DFT results

[r2SCAN] amorphous ternary oxide containing indium and zinc in a mole ratio of 1 to 1, Zn atom (bonded to 3 O; to 4 O without the defect; 1.76 Å from the defect) at an O vacancy (charge 0; the missing O was bonded to 3 In and 1 Zn; nearest metals Zn at 1.8 Å, In at 2.0 Å, In at 2.5 Å, In at 2.7 Å and Zn at 2.8 Å) (remark: such values missed their lab check; a learned potential made the glass; the sign means little, as η is near 1): ⁶⁷Zn C_Q = -10.9 MHz, quadrupolar asymmetry = 0.92
[RPBE on rescaled PBEsol geometries] MoSi2, (2 2 -1) surface, C11b structure, unreconstructed, vicinal to (110), third lowest-energy edge termination in PBEsol at midway chemical potentials, whose least coordinated atom is Mo with 5 neighbours, with 1 fewer Si atom per period than the crystal and its terraces would have (remark: not checked against measurements): WF = 3.73 eV
[TASK] an N dangling bond (backed by two Si) near the interface of Si3N4 on Si(001), 4.1 Å into the amorphous Si3N4 from interface 2 (remark: one site in one model; one charge is only metastable; the same calculation in HSE06 missed its lab check): ε(+1/0) − E_VBM, Si = -1.48 eV
[r2SCAN-D4//ωB97X-D3(BJ)] gaseous ZrCl3(OSiMe3), name: trichloro(trimethylsiloxo)zirconium (remark: not checked against measurements): vertical IE = 9.90 eV, adiabatic ionization energy (AIE) = 9.33 eV, electron affinity (vertical) = 0.30 eV, adiabatic EA = 1.02 eV, vertical detachment energy (VDE) of the anion = 1.91 eV
[r2SCAN with HSE06 band edges] cubic BN [F-43m, no. 216], carbon replacing boron, dopant-favourable growth limit, (Δμ_C, Δμ_B) = (0, -1.6) eV with respect to the elements (remark: not checked against measurements): formation energy (charge +1, Fermi level at VBM) = 0.02 eV, formation energy (charge 0, Fermi level at VBM) = 5.24 eV, formation energy (charge -1, Fermi level at VBM) = 10.50 eV, defect formation energy at mid-gap = 2.92 eV
[optB86b-vdW on r2SCAN geometries] cubic TaC [Fm-3m, no. 225], molybdenum diffusing interstitially (remark: not checked against measurements): Em (3D) = 0.53 eV, solution energy at the highest saddle point, relative to bulk Mo = 11.16 eV
[LC-ωPBE-D3(BJ)/SMD//B3LYP-D4] aqueous cleavage of the Si-O bond of SiF2-O in the ring SiF2O(SiH2O)3 (a cluster model of SiO2) by HF, with 3 extra explicit water molecules and 1 M etchant, via an associative route (remark: this method missed its lab check; in ωB97M-V/SMD it lies below a neighboring minimum, so is no barrier from that side): Gibbs free energy of TS3 (H transfer) relative to the separated reactants at 25 °C = 30.1 kJ mol⁻¹
[r2SCAN] SiGe (F-43m) with 6.25% of the Si atoms replaced by B (1.5×10²¹ cm⁻³), ordered alloy, periodically repeated neutral dopants, lattice constants fixed at the undoped r2SCAN values (remark: not checked against measurements): mean lattice strain Δa/a on cell relaxation = -0.823 %, lattice strain Δa/a0 normalised by the number of dopant atoms per unit volume = -5.62 Å3, theoretical bandgap shift caused solely by the dopants' lattice strain = -0.038 eV